{"compound": "HgCdOSe", "space_group": "Pca2_1", "system": "Au_Hg defect, substitution level 1/8", "method": "optB88-vdW", "density of states within about 0.4 eV of the Fermi energy [states/eV per atom]": 0.169}
{"compound": "CuLa3", "space_group": "Pnma", "system": "(100) surface plane, 7.0 Å thick", "method": "WC", "density of states within about 0.2 eV of the Fermi energy [states/eV per atom]": 1.366}